Calculated properties

C2F4 on clean Cu(111), molecularly adsorbed at 1.14 per nm²
functional: vdW-DF2
d_min(C_ads-Cu_surf): 2.04 Å